Calculated properties

Calculations on KNi4P2 [Cmmm] with r2SCAN meta-GGA yield a K0 of 65 GPa.

With Boltzmann equation in r2SCAN, we obtain for Cs2Pt3Se4 [Fmmm] a Wigner coherence term as a fraction of the total lattice thermal conductivity at room temperature (r2SCAN, Boltzmann transport) of 4.23 %, a r2SCAN Boltzmann-transport lattice thermal conductivity anisotropy (highest/lowest direction) at room temperature of 9.71, a smallest principal value of the lattice thermal conductivity tensor at room temperature from the Boltzmann transport equation with r²SCAN of 0.28 W/m-K, an average frequency-normalised phonon linewidth at room temperature (Boltzmann transport, r2SCAN) of 1.44 % and a κl,avg at room temperature (r²SCAN) of 1.81 W/m-K.

Calculations on chalcopyrite BeSiAs2 [I-42d] with derived from AMSET without the carriers' screening of phonons (r2SCAN's bands fitted to HSE06's, with spin-orbit coupling), and from the phonons' Boltzmann equation (r2SCAN) yield a maximum n-type thermoelectric figure of merit at 600 K (κL scaled from 300 K) of 0.063.

With Meep, on r2SCAN, we obtain for Ba3Cu4As4 [C2/m] a polarization extinction ratio (PER) of the wire grid at 365 nm of 21.2 dB and a transmittance of the wire-grid polariser at a wavelength of 365 nm of 67 %.

Calculations on Na4PbO4 [P-1] with Boltzmann equation in r2SCAN yield a Wigner coherence term as a fraction of the total lattice thermal conductivity at room temperature (r2SCAN, Boltzmann transport) of 16.01 %, a ratio of the largest to the smallest principal lattice thermal conductivity at room temperature calculated with r2SCAN of 1.27, a lattice thermal conductivity along the least conductive direction at room temperature (r2SCAN) of 2.19 W/m-K, a mean phonon Γ/ω (r2SCAN, 300 K) of 3.5 % and a r2SCAN BTE lattice thermal conductivity at room temperature, averaged over x, y and z of 2.43 W/m-K.

With HSE06 hybrid DFT, we obtain for wurtzite-stannite Cu2ZnGeTe4 a computed energy gap of 0.6 eV.

Calculations on AuPb4 [Ccce] with r2SCAN meta-GGA yield a K0 of 46 GPa.

Calculations on Au4Cd9 [I4/mmm] with r2SCAN, harmonic yield a highest zone-centre mode frequency from r²SCAN, neglecting LO–TO splitting of 154 cm⁻¹, a r2SCAN most negative phonon frequency (0 if no imaginary modes) of -17 cm⁻¹, a lowest optical phonon frequency ω_opt(Γ) in r2SCAN (< 0 if imaginary) of 34 cm⁻¹, a highest phonon frequency calculated with r2SCAN of 168 cm⁻¹ and a lowest cell-doubling phonon frequency (r2SCAN, negative if imaginary) of -17 cm⁻¹.

Calculations on SrRh2O4 [Pnma] with HSE06 hybrid DFT yield a computed energy gap of 2.5 eV.

Calculations on the (111) surface of KLi2BO3 [Pnma] with r2SCAN+rVV10 yield a specific surface energy of 0.7 J m⁻².

Calculations on Sb2Se [P-3m1] with r2SCAN+rVV10 yield a density of 6.14 g/cc, an energy above the convex hull of competing phases of 19 meV/atom, a cohesive energy of the solid of 2.89 eV/atom and a DOS at the Fermi level of 0.04 per eV per atom.

With r2SCAN meta-GGA, we obtain for Hg4In2O7 [P63/mmc] a maximum zone-center phonon frequency without the nonanalytic correction of 561 cm⁻¹.

With r2SCAN+rVV10, we obtain for the (110) surface plane of inverse spinel Zn2SnO4 [Imma] a specific surface energy of 1.4 J m⁻².

With r2SCAN+rVV10, we obtain for the (11-20) surface of Ba3As2P [P-62m] (remark: may be polar) a specific surface energy of 0.8 J m⁻².

With r2SCAN meta-GGA, we obtain for the (100) surface plane of Na2HgGeTe4 [I-42m] an ionization potential (IP) of 5.5 eV.

Calculations on the (021) surface plane of MgMnP2O7 [C2] with r2SCAN+U yield a specific surface energy of 1.0 J m⁻².